First-principles data

| crystal | space group | case | theory | result |
|---|---|---|---|---|
| MgMnFe2N | P4/mmm | - | OFR2 | density of states N(E) averaged over approximately E_F ± 0.2 eV 0.772 states/eV per atom; electron spin polarization in an energy window around E_F -26.44 %; highest spin magnetic moment among all atomic sites 1.530 μB |
| FeNi5 | P4/mmm | (001)-plane biaxial strain: +2% | EV93 | density of states N(E) averaged over approximately E_F ± 0.2 eV 1.194 states/eV per atom; electron spin polarization in an energy window around E_F -73.11 %; highest spin magnetic moment among all atomic sites 2.691 μB |
| Fe6GaAl | P4/mmm | - | HSE12s | density of states N(E) averaged over approximately E_F ± 0.2 eV 0.418 states/eV per atom; electron spin polarization in an energy window around E_F -39.11 %; highest spin magnetic moment among all atomic sites 3.264 μB |
| NbFeIr2 | P4/mmm | - | DFT (PBEsol) | density of states N(E) averaged over approximately E_F ± 0.2 eV 0.729 states/eV per atom; average band velocity magnitude at E_F 4.238 10⁵ m/s; electron spin polarization in an energy window around E_F -36.20 %; polycrystalline shear modulus in the Voigt-Reuss-Hill approximation 173.9 GPa; Young's modulus (Voigt–Reuss–Hill average) 434.7 GPa; elastic stiffness constant C11 434.4 GPa |
| CsCl-type AlY | - | - | DFT (PBEsol) | density of states N(E) averaged over approximately E_F ± 0.2 eV 0.354 states/eV per atom; average band velocity magnitude at E_F 5.438 10⁵ m/s; polycrystalline shear modulus in the Voigt-Reuss-Hill approximation 37.58 GPa; Young's modulus (Voigt–Reuss–Hill average) 95.10 GPa; elastic stiffness constant C11 86.28 GPa; elastic stiffness constant C12 58.18 GPa |
| LaYFe2CSi2 | Cm | [010] axis strained uniaxially by +2.4% | HSE06 hybrid DFT | density of states N(E) averaged over approximately E_F ± 0.2 eV 0.288 states/eV per atom; strain energy per atom 6.461 meV atom⁻¹; uniaxial stress (tension positive) 5.294 GPa |
| Nb3C2 | Cmcm | - | HSE06 hybrid DFT | density of states N(E) averaged over approximately E_F ± 0.2 eV 0.320 states/eV per atom |
| TiNb3W3Al | R3 | -0.75% uniaxial strain along [11-20] | HSE06 hybrid DFT | density of states N(E) averaged over approximately E_F ± 0.2 eV 0.388 states/eV per atom; strain energy per atom 0.842 meV atom⁻¹; uniaxial stress (tension positive) -2.166 GPa |